compound & space group & system & method & result \\
\hline
Sr$_6$Bi$_3$Sb & P2$_1$/c & 121Sb Mössbauer spectroscopy & r2SCAN+rVV10 & isomer shift against InSb (Sb) 1.33 mm/s; quadrupole coupling (Sb) -3.39 mm/s; field gradient Vzz (Sb) 7.72 ×10²¹ V/m²; field gradient's asymmetry (Sb) 0.79 \\
Ca$_8$AuGa$_2$ & C2/m & - & r²SCAN & colour CIELAB (L*) 79; colour CIELAB (a*) 0.00; colour CIELAB (b*) -1; colour CIELAB (C*) 1 \\
Ba$_2$BiAlS$_5$ & Cmc2$_1$ & - & r2SCAN+rVV10 shifted to the HSE06 gap & onset of direct absorption at 1 per μm 3.04 eV; calculated onset above band gap 0.26 eV; onset of direct absorption at 10 per μm 3.68 eV; direct absorption at 589 nm 0.00 per μm; efficiency of an ideal solar cell 0.5 μm thick by direct absorption 3.8 % \\
Mg$_7$In$_2$Ga & P3m1 & - & r²SCAN & formation energy -0.09 eV/atom \\
AgCdRhCl6 & P-31c & - & r²SCAN & electron mass (in the ab plane) 3.6 m_e; electron mass (along c) 1.4 m_e \\
Tb$_3$ONSe$_2$ & C2/m & - & r²SCAN & elastic constant (C11) 149 GPa; elastic constant (C12) 46.7 GPa; elastic constant (C13) 41.0 GPa; elastic constant (C22) 169 GPa; elastic constant (C23) 62.7 GPa; elastic constant (C33) 144 GPa \\
KLiTe & P4/nmm & - & r2SCAN+rVV10 shifted to the HSE06 gap & refractive index at 589 nm (across c) 2.22; refractive index at 589 nm (along c) 2.23 \\
SrVP & P4/nmm & - & r2SCAN+rVV10 & colour CIELAB (L*) 69; colour CIELAB (a*) 4; colour CIELAB (b*) 3; colour CIELAB (C*) 5 \\
Pd$_7$Bi & Fm$\bar{3}$m & - & r²SCAN & permittivity at 633 nm (ε1) -12; permittivity at 633 nm (ε2) 25 \\
VMn$_2$As$_4$ & C2/m & - & r²SCAN & mean Bader basin volume (V) 10.5 Å³; mean Bader basin volume (Mn) 11.1 Å³; mean Bader basin volume (As) 23.0 Å³ \\
YAu$_8$Zn$_2$ & C2/m & - & r²SCAN & reflectance (450 nm) 63 %; reflectance (550 nm) 71 %; reflectance (633 nm) 72 %; reflectance (650 nm) 72 % \\
Sc$_3$IrC$_4$ & C2/m & - & r²SCAN & states at the Fermi level per eV per atom of its element (Sc 3d) 0.20; states at the Fermi level per eV per atom of its element (Ir 5d) 0.22; states at the Fermi level per eV per atom of its element (C 2p) 0.12 \\